{"formula": "La2CoIr3Ge4", "sg": "P-4m2", "xc": "r²SCAN", "volume [Å³/atom]": 18.5}
{"formula": "LaAu₄Si₂", "sg": "Cmmm, no. 65", "xc": "r²SCAN", "volume [Å³/atom]": 19.1}